[PBEsol] LuAg2 [P6/mmm]: elastic constant C13 = 50.36 GPa, elastic constant C33 = 92.73 GPa, elastic constant C44 = 24.34 GPa, Poisson's ratio (Hill average) = 0.364, longitudinal speed of sound in a polycrystal = 3.307 km/s, transverse speed of sound in a polycrystal = 1.530 km/s
[PBEsol] CsLiHgTe2 [I-4m2]: elastic constant C13 = 13.07 GPa, elastic constant C33 = 28.81 GPa, elastic constant C44 = 11.34 GPa, Poisson's ratio (Hill average) = 0.257, longitudinal speed of sound in a polycrystal = 2.456 km/s, transverse speed of sound in a polycrystal = 1.403 km/s